compound; space group; system; theory; result
AlB3Ga2Sb6; P3m1; -; PBE+D3(BJ); cell volume per atom 21 Å³ per atom
Al3As2Sb; P3m1; -; PBEsol; cell volume per atom 25 Å³ per atom
CrZrCN; Cm; -; PBEsol; "D_calc 6.781 g/cc; average nearest-neighbour interatomic distance 2.136 Å; unit-cell parameter a 5.372 Å; lattice constant b 3.156 Å; lattice parameter c 5.218 Å; cell angle beta (conventional cell) 110.5 °"
AlGaN2; P3m1; biaxial ε_∥ = -0.75%, (11-20) plane; PET-OMat-S (machine-learned potential); "total energy per atom referenced to zero strain 1.577 meV/atom; mean in-plane stress (negative in compression) -2.968 GPa"
Cu3NiAl4; R3; -; PBE; N(E) within ~0.2 eV of E_F 0.261 states/eV per atom
Sr2HfZrO6; Pmna; -; MACE-MPA-0+D3(BJ) (machine-learned potential); formation energy per atom -3.6 eV atom⁻¹
Ti3GeO8; Cm; -; PBEsol; "unit-cell parameter a 10.33 Å; lattice constant b 3.743 Å; lattice parameter c 7.467 Å; D_calc 4.248 g/cc; average nearest-neighbour interatomic distance 1.905 Å; cell angle beta (conventional cell) 111.3 °"
NaMoO2; R-3m; -; PBEsol; cell volume per atom 10 Å³ per atom